DFT results

1. a-InGaZnO4 (low density, 5.53 g/cc), O atom (bonded to 2 In and 1 Ga; 2.76 Å from the defect) at an O vacancy holding one H (charge +1; as H on metal; the missing O was bonded to 3 In and 1 Ga; nearest metals Ga at 1.9 Å, In at 2.5 Å, In at 2.5 Å, In at 2.6 Å and Ga at 3.3 Å): r2SCAN meta-GGA (remark: such values missed their lab check; a learned potential made the glass) ¹⁷O quadrupolar coupling constant C_Q 6.66 MHz, electric-field-gradient (EFG) asymmetry η 0.11